First-principles data

At the GGA-PBE level, ZrVB2 [P4/mmm, tetragonal] shows an average volume per atom of 12.3 A^3/atom.